{"compound": "monoclinic HfO2", "system": "point defect P_O, q = -1, 3-coordinate O site, point group C1", "method": "PBEsol at r2SCAN's lattice", "mean P–Hf distance (defect P to 2 Hf neighbours) [Å]": 2.387}